First-principles data

1. dissociation of adsorbed Ti(N(CH3)2)4 into Ti(N(CH3)2)3* plus N(CH3)2* on C54-structured TiSi2(111), Si-terminated, preloaded with 5.5 I per square nanometre, A = 1.82 nm²: harmonic transition-state theory on rev-vdW-DF2 (remark: this method missed its lab check on clean surfaces' barriers; the barrier may be too high, as the path starts above the reactants' lowest state; the layer rearranges into a higher form than its reference, and a lower one may exist; any barrier to entering the layer is left out; may be too fast, as any rise to the separated fragments isn't counted) log10 of the reactive sticking probability at 300 °C, assuming no blocking by the layer -6.8
2. Al(C2H5)3* → Al(C2H5)2* + C2H5* on Al-terminated Al3Ti(110) with 5.0 C2H5 nm⁻² preadsorbed, A = 1.4 nm²: harmonic transition-state theory on RPBE//rev-vdW-DF2 (remark: the layer rearranges into a higher form than its reference, and a lower one may exist; may be too fast, as any rise to the separated fragments isn't counted; further bonds break past the saddle) log10 of the reactive sticking probability at 300 °C, assuming no blocking by the layer -42.0
3. reaction AlCl* → Al* + Cl* on Al/Rh-terminated RhAl(110) precovered with 5.9 Cl per nm², A = 1.01 nm²: harmonic transition-state theory on rev-vdW-DF2 (remark: this method missed its lab check on clean surfaces' barriers; any barrier to entering the layer is left out; only an estimate, as no saddle converged) log10 of the reactive sticking probability at 300 °C, assuming no blocking by the layer 0.0
4. reaction chd* → cyclo[CH2CHCHCHCHCH]* + H* on Mo(110) precovered with 1.7 PhEt per nm², 1.75 nm² cell, PhEt: ethylbenzene, chd: 1,3-cyclohexadiene: harmonic transition-state theory on RPBE//rev-vdW-DF2 (remark: the layer rearranges into a higher form than its reference, and a lower one may exist; the search may have missed a lower arrangement of the layer; any barrier to entering the layer is left out; may be too fast, as any rise to the separated fragments isn't counted) log10 of the reactive sticking probability at 300 °C, assuming no blocking by the layer -5.1
5. CH3CH(CH3)OH(ads) → CH3CH(CH3)O(ads) + H(ads) on Me-amd-precovered (2.5 nm⁻²) Ir(111), 1.61 nm² cell, Me-amd: N,N'-dimethylacetamidinate: harmonic transition-state theory on RPBE//rev-vdW-DF2 (remark: any barrier to entering the layer is left out; may be too fast, as any rise to the separated fragments isn't counted) log10 of the reactive sticking probability at 300 °C, assuming no blocking by the layer -16.1
6. Rh(acac)(CO)2* → Rh(CO)2* + acac* on Rh(111) with 11.4 Al per nm² preadsorbed, 1.57 nm² cell, acac: acetylacetonate: harmonic transition-state theory on RPBE//rev-vdW-DF2 (remark: the layer has a lower arrangement that the search missed; the barrier may be far too high, as the path may not begin at the reactant's lowest pose; the surface itself rearranges; the layer rearranges into a higher form than its reference, and a lower one may exist; the search may have missed a lower arrangement of the layer; may be too fast, as any rise to the separated fragments isn't counted) log10 of the fraction of gas-phase collisions with the surface that lead to reaction at 300 °C 0.0
7. reaction Cu(P(CH3)3)(acac)* → Cu(P(CH3)3)* + acac* on Al-terminated θ-CuAl2(001) precovered with 21.9 Cu per nm², 1.83 nm² cell, acac: acetylacetonate: harmonic transition-state theory on optB88-vdW//rev-vdW-DF2 (remark: the same calculation in rev-vdW-DF2 missed its lab check on clean surfaces' barriers; the saddle has no imaginary mode on a rigid slab; the surface itself rearranges; counts from the reactant's rearranged layer; the layer is metastable; may be too fast, as any rise to the separated fragments isn't counted) log10 of the fraction of gas-phase collisions with the surface that lead to reaction at 300 °C 0.0
8. dissociation of adsorbed HI into adsorbed H and I on Si-terminated NbSi2(10-12) precovered with 5.2 I per nm², A = 1.53 nm²: harmonic transition-state theory on optB88-vdW//rev-vdW-DF2 (remark: the same calculation in rev-vdW-DF2 missed its lab check on clean surfaces' barriers; the surface itself rearranges; any barrier to entering the layer is left out; the saddle is mainly another motion than the bond's breaking) log10 of the reactive sticking probability at 300 °C, assuming no blocking by the layer 0.0
9. formation of SiCl2SiCl3* and Cl* from Si2Cl6* on the Co/Si-terminated CoSi(100) slab with CO preadsorbed at a surface density of 3.4 nm⁻², A = 1.17 nm²: harmonic transition-state theory on optB88-vdW//rev-vdW-DF2 (remark: the same calculation in rev-vdW-DF2 missed its lab check on clean surfaces' barriers; any barrier to entering the layer is left out; may be too fast, as any rise to the separated fragments isn't counted) log10 of the reactive sticking probability at 300 °C, assuming no blocking by the layer 0.0
10. surface reaction Co(CO)3(NO)(a) → Co(CO)3(a) + NO(a) on Si-terminated CoSi2(111) with Co preadsorbed at 5.4 atoms nm⁻², A = 1.12 nm²: harmonic transition-state theory on RPBE//rev-vdW-DF2 (remark: may be too fast, as any rise to the separated fragments isn't counted) log10 of the fraction of gas-phase collisions with the surface that lead to reaction at 300 °C -0.2
11. reaction Al(N(CH3)2)3* → Al(N(CH3)2)2* + N(CH3)2* on Al-terminated RuAl(100) precovered with 1.9 (EtCp) per nm², A = 1.61 nm²: harmonic transition-state theory on optB88-vdW//rev-vdW-DF2 (remark: the same calculation in rev-vdW-DF2 missed its lab check on clean surfaces' barriers; the layer has a lower arrangement that the search missed; the layer rearranges into a higher form than its reference, and a lower one may exist; the search may have missed a lower arrangement of the layer; may be too fast, as any rise to the separated fragments isn't counted) log10 of the reactive sticking probability at 300 °C, assuming no blocking by the layer 0.0
12. reaction N2H4* → 2 NH2* on Ru(10-15) precovered with 0.6 cymene per nm², 1.69 nm² cell, cymene: p-cymene: harmonic transition-state theory on rev-vdW-DF2 (remark: this method missed its lab check on clean surfaces' barriers; the search may have missed a lower arrangement of the layer; any barrier to entering the layer is left out) log10 of the reactive sticking probability at 300 °C, assuming no blocking by the layer 0.0
13. dissociation of adsorbed SiH2I2 into SiHI2* and H* on the Ru/Si-terminated (110) surface of CsCl-type RuSi at a Cl precoverage of 7.2 nm⁻², A = 0.97 nm²: harmonic transition-state theory on RPBE//rev-vdW-DF2 (remark: the surface itself rearranges; the layer rearranges into a higher form than its reference, and a lower one may exist; any barrier to entering the layer is left out) log10 of the reactive sticking probability at 300 °C, assuming no blocking by the layer -22.8
14. Al(C2H5)3* → Al(C2H5)2* + C2H5* on F-precovered (9.8 nm⁻²) Al/Ir-terminated IrAl(110), A = 1.02 nm²: harmonic transition-state theory on rev-vdW-DF2 (remark: this method missed its lab check on clean surfaces' barriers; the layer has a lower arrangement that the search missed; the saddle has no imaginary mode on a rigid slab; the surface itself rearranges; the search may have missed a lower arrangement of the layer; may include a further rebuilding of the surface; any barrier to entering the layer is left out; may be too fast, as any rise to the separated fragments isn't counted) log10 of the reactive sticking probability at 300 °C, assuming no blocking by the layer 0.0
15. decomposition of MoO2Br2* to MoOBr2* + O* over silicon-terminated tetragonal MoSi2(112) with preadsorbed chlorine (8.1 atoms/nm²), A = 1.24 nm²: harmonic transition-state theory on optB88-vdW//rev-vdW-DF2 (remark: the same calculation in rev-vdW-DF2 missed its lab check on clean surfaces' barriers; the layer has a lower arrangement that the search missed; the surface itself rearranges; the layer rearranges into a higher form than its reference, and a lower one may exist; may include a further rebuilding of the surface; any barrier to entering the layer is left out; may be too fast, as any rise to the separated fragments isn't counted) log10 of the reactive sticking probability at 300 °C, assuming no blocking by the layer -1.0
16. H elimination from adsorbed SiH3Cl to adsorbed SiH2Cl on Si-terminated IrSi(011) (lattice axes b < a < c) carrying 19.1 Ir/nm², A = 1.57 nm²: harmonic transition-state theory on RPBE//rev-vdW-DF2 (remark: the saddle is mainly another motion than the bond's breaking) log10 of the fraction of gas-phase collisions with the surface that lead to reaction at 300 °C -5.5